- Br_ad on free-standing ML 2H-MoTe₂: HSE06 (remark: such values missed their lab check) charge-state transition level (+1/0) referenced to the VBM 0.29 eV, charge-state transition level (+1/0) under the CBM 1.28 eV, (+1/0) charge transition level relative to the vacuum level -4.93 eV, charge-state transition level (0/-1) referenced to the VBM 0.67 eV, charge-state transition level (0/-1) under the CBM 0.90 eV, (0/-1) charge transition level relative to the vacuum level -4.54 eV
- ferroelectric orthorhombic HfO₂, nitrogen-hydrogen pair (N_O–Hᵢ), charge +1, spin 1/2, on the O site with 3 Hf at a mean 2.10 Å, about C1 symmetry, nucleus: O with 3 Hf at 2.08 to 2.18 Å, 1 H at 2.31 Å and 1 N at 2.37 Å, 2.37 Å from the atom with the most spin: DD-PBE0 on HSE06 geometries (remark: this charge is never the stable one; the electron may be partly the host's own) isotropic hyperfine parameter a for ¹⁷O -44.2 MHz, axial component of the ¹⁷O hyperfine tensor, (A∥ − A_iso)/2 -36.6 MHz, ¹⁷O NQCC -2.21 MHz, spin-up minus spin-down electron count in the atom's Voronoi cell 0.220 electrons
- zinc blende ZnS with Cd on 33.3% of the cation sites, stress-free, one quasi-random Zn32Cd16S48 cell: r2SCAN (remark: the same calculation in HSE06 missed its lab check) calculated band-gap energy (counting any defect levels) 2.18 eV
- amorphous Ga-Zn-O with Ga:Zn = 5:1, Zn atom (bonded to 4 O; 3.23 Å from the defect) at interstitial H (charge -1; as H on metal; nearest metals Ga at 1.6 Å, Zn at 2.0 Å, Ga at 3.1 Å, Zn at 3.1 Å and Zn at 3.2 Å): LAK on r2SCAN geometries (remark: such values missed their lab check; a learned potential made the glass; usually not the lowest form at this charge; includes a lasting rearrangement of the glass) ⁶⁷Zn NQCC (C_Q) -14.4 MHz
- beta-Ga₂O₃, iron-hydrogen pair (Fe_Ga–Hᵢ), on the Ga site with 6 O neighbours at a mean 2.00 Å, net spin 4 μB at charge +2 and 5 μB at charge +1: HSE06 (remark: the pair isn't bound at some charges; the host also self-traps holes; such barriers missed their lab check, and real ones can be far lower) classical hole-capture energy barrier from the crossing of the configuration-coordinate curves, initial charge +1 0.13 eV
- otherwise H-passivated (110) surface of Si, band of the bend of GeH bonded to Ge and two Si (2 modes per cell) at the reacting site after the step PH3(g) → PH2* + H* (at two bonded surface atoms (bare Ge and bare Ge)), 1.3 nm² cell: r2SCAN+rVV10 (remark: the product may have lower forms) min. harmonic freq. in the band 568 cm⁻¹, position of the band's highest-lying mode in the harmonic approximation 582 cm⁻¹
- defect-free bcc Mo, pulled normal to (110) at 0 K with the lateral lattice held and no shear, in its smallest cell, which allows no slip: PBEsol (remark: not checked against measurements) ideal strength in tension, taken as the highest normal stress 46.7 GPa
- a Si vacancy near the interface of Si2N2O on Si(001), 0.9 Å into the Si from interface 1, at a site bonded to 2 N + 2 Si: HISS (remark: one site in one model; a nearby site is lower; a lower state of another sort isn't counted; includes a wider rearrangement of the stack; the carrier is trapped on other atoms nearby; its rebonding leaves an atom further out short of a bond; not converged with the cell's size; the same calculation in HSE06 missed its lab check) U_eff = E(q+1) + E(q−1) − 2E(q) at q = -2 0.04 eV
- V-doped Ge (Fd-3m, 6.8×10²⁰ cm⁻³, 1.56 at.% substitutional V), periodic array of neutral dopants, at the undoped r2SCAN lattice, no spin-orbit coupling, conduction band edge taken at L: LAK on r2SCAN geometries (remark: not checked against measurements) carrier group velocity at the Fermi surface divided by that of the pristine host band, corrected for the array's zone folding 0.80, Bloch spectral weight of the unfolded band at the Fermi level EF 83 %, contribution of vanadium orbitals to the band on the Fermi surface (FS) 11 %, replaced-atom character of the undoped band at the Fermi surface 1.6 %
- amorphous Ga-Zn-O with Ga:Zn = 2:1, O atom (bonded to 2 Ga and 1 Zn; 2.63 Å from the defect) at an O vacancy (charge +2; the missing O was bonded to 2 Ga and 1 Zn; nearest metals Ga at 1.9 Å, Ga at 2.1 Å, Zn at 2.5 Å, Ga at 3.4 Å and Ga at 3.5 Å): LAK on r2SCAN geometries (remark: such values missed their lab check; a learned potential made the glass) ¹⁷O quadrupole coupling C_Q (eQV_zz/h) 4.69 MHz
- SiHCl3 adsorbed on Si-terminated tetragonal WSi2(112) precovered with 6.4 Br per nm², 1.24 nm² cell: rev-vdW-DF2 (remark: the surface itself rearranges; the layer has a lower arrangement that the search missed) longest chlorine-silicon bond length in the adsorbate 2.05 Å, internal Si-H bond length of the adsorbate 1.48 Å
- α-cristobalite SiO₂(101) surface with 4.9 single silanol groups per nm², O atom (in H3O2Si; bonded to O and Si) of the adsorbed product of the step O-SiH3* + H2O2 → O-SiH2(OOH)* + H2 (earlier: SiH3(NiPr2) binds at O-H and loses NiPr2 as HNiPr2), coverage 0.61 per nm²: HSE06 ΔSCF on r2SCAN+rVV10 geometries (remark: its lab check passed, but had no case like this; the product may have lower forms; less sure, as electrons probably drifted into a level that the hole pulls down) O 1s binding energy (referenced to the vacuum level of the adsorbate-free surface, calibrated to one measured line) 539.21 eV, O 1s binding energy shift relative to the substrate peak 1.26 eV
- TiSi in Pnma, #62, tantalum diffusing by the vacancy mechanism, on Ti's site, paired with a vacancy of Ti, axes b < c < a: RPBE on r2SCAN geometries (remark: not checked against measurements) solute–vacancy binding enthalpy at 0 K (positive when the pair is bound) 0.11 eV
- clean rutile SnO₂(110) slab, ordered monolayer of the sulfonic acid C8H18O3S (R-SO3H → RSO3* + H*, R = octyl, H* on a surface anion): BEEF-vdW on rev-vdW-DF2 geometries (remark: this kind of calculation missed its lab check; sensitive to the slab's thickness; at one density or more, not every molecule is bonded to the surface) optimal packing density among 2.33, 3.11 and 4.66 (lowest energy per molecule) 2.33 molecules/nm²
- fluorine substituting for oxygen in amorphous indium gallium zinc oxide (In:Ga:Zn = 3:1:2), at an O site originally bonded to In at 2.10 Å, In at 2.18 Å, In at 2.21 Å, In at 2.27 Å: HISS (remark: a learned potential made the glass; not checked against measurements; one site in one model) Fermi level, counted upwards from the conduction band minimum, at which the ion takes two electrons and parts into a neutral O vacancy and a distant ion (charge +1) 0.48 eV
- amorphous 3:1:1 indium-gallium-zinc oxide, O atom (bonded to 2 In, 1 Ga and 1 Zn; 2.22 Å from the defect) at an O vacancy with one H 4.0 Å away (charge -1; as H on metal; the missing O was bonded to 2 In and 2 Zn; the metals nearest to the vacant site are Ga at 1.6 Å, In at 1.6 Å, Zn at 2.1 Å, Ga at 3.2 Å and Zn at 3.4 Å): r2SCAN (remark: such values missed their lab check; a learned potential made the glass; it may ionize in a larger cell; metals trap two of the electrons, and in HSE06 such forms are almost never as stable as charge +1) ¹⁷O quadrupole coupling C_Q (eQV_zz/h) 2.58 MHz, η (EFG) 0.28